DFT results

derived from HSE06 under pressure (with r2SCAN+rVV10's cells and pressures) gives KNaSeS (P6<sub>3</sub>mc) a size of the slope of the HSE06 band gap with the logarithm of the volume of 0.07 eV.